Simulation summary

## TaNbO3F3 (space group Cc, No. 9)
r²SCAN results
√⟨v_F²⟩: 3.96 10⁵ m/s

## SnNb6Se8 (space group P-3, No. 147)
r²SCAN results
√⟨v_F²⟩: 4.14 10⁵ m/s

## perovskite LiNiH3
r²SCAN results
√⟨v_F²⟩: 8.58 10⁵ m/s
intraband plasma frequency for a-axis polarisation: 6.30 eV
ω_p (E ∥ b): 6.30 eV
plasma energy along the c direction: 6.30 eV

## InNb4O6 (space group P4/mmm, No. 123)
r²SCAN results
√⟨v_F²⟩: 4.57 10⁵ m/s

## Cu5Te4 (space group Amm2, No. 38)
r²SCAN results
√⟨v_F²⟩: 5.63 10⁵ m/s
intraband plasma frequency for a-axis polarisation: 4.61 eV
ω_p (E ∥ b): 4.34 eV
plasma energy along the c direction: 2.77 eV

## thorium tetraboride (ThB4) (space group P4/mbm, No. 127)
r²SCAN results
√⟨v_F²⟩: 6.77 10⁵ m/s
intraband plasma frequency for a-axis polarisation: 4.09 eV
ω_p (E ∥ b): 4.09 eV
plasma energy along the c direction: 6.14 eV

## SrGaO3 (space group Pm-3m, No. 221)
r²SCAN results
√⟨v_F²⟩: 2.32 10⁵ m/s
intraband plasma frequency for a-axis polarisation: 2.80 eV
ω_p (E ∥ b): 2.80 eV
plasma energy along the c direction: 2.80 eV

## In2Sn2Te3 (space group R-3m, No. 166)
r²SCAN results
√⟨v_F²⟩: 4.79 10⁵ m/s
intraband plasma frequency for a-axis polarisation: 1.19 eV
ω_p (E ∥ b): 1.19 eV
plasma energy along the c direction: 1.14 eV

## dimolybdenum phosphide (Mo2P) (space group P-62m, No. 189)
r²SCAN results
√⟨v_F²⟩: 3.54 10⁵ m/s
intraband plasma frequency for a-axis polarisation: 3.16 eV
ω_p (E ∥ b): 3.16 eV
plasma energy along the c direction: 5.31 eV

## Ca2Zn3Al5 (space group Ibam, No. 72)
r²SCAN results
√⟨v_F²⟩: 7.40 10⁵ m/s
middle plasma frequency divided by the lowest: 1.3

## CaZnSiH (space group P4/nmm)
r²SCAN results
√⟨v_F²⟩: 7.17 10⁵ m/s
middle plasma frequency divided by the lowest: 1.7

## SbTe4 (space group C2/m, No. 12)
r²SCAN results
√⟨v_F²⟩: 7.84 10⁵ m/s
intraband plasma frequency for a-axis polarisation: 5.20 eV
ω_p (E ∥ b): 4.60 eV
plasma energy along the c direction: 4.12 eV

## rock-salt HgSe (space group Fm-3m)
r²SCAN results
√⟨v_F²⟩: 6.47 10⁵ m/s
intraband plasma frequency for a-axis polarisation: 5.20 eV
ω_p (E ∥ b): 5.20 eV
plasma energy along the c direction: 5.20 eV

## antimony monophosphide (SbP) (space group Fm-3m, No. 225)
r²SCAN results
√⟨v_F²⟩: 8.87 10⁵ m/s
intraband plasma frequency for a-axis polarisation: 5.69 eV
ω_p (E ∥ b): 5.69 eV
plasma energy along the c direction: 5.69 eV

## orthorhombic dinickel silicide
r²SCAN results
√⟨v_F²⟩: 3.97 10⁵ m/s

## CsSr2LaNi8P8 (space group P4mm, No. 99)
r²SCAN results
√⟨v_F²⟩: 4.31 10⁵ m/s
intraband plasma frequency for a-axis polarisation: 4.95 eV
ω_p (E ∥ b): 4.95 eV
plasma energy along the c direction: 0.60 eV
middle plasma frequency divided by the lowest: 8.2